Computed values

formula, case, functional, remark, smallest-magnitude principal value of the ¹⁷⁷Hf hyperfine tensor [MHz], ¹⁷⁷Hf A-tensor eigenvalue of intermediate magnitude [MHz], principal component of A(¹⁷⁷Hf) with the largest absolute value [MHz]
monoclinic HfO₂, "lanthanum-on-hafnium substitution, charge +1, spin 1, about C1 symmetry, nucleus: Hf with 7 O at 2.00 to 2.31 Å, 2.11 Å from the atom with the most spin", HSE06 hybrid DFT, "a lower, rearranged state exists; the isotropic part lacks core polarization", -10.7, -11.9, -13.0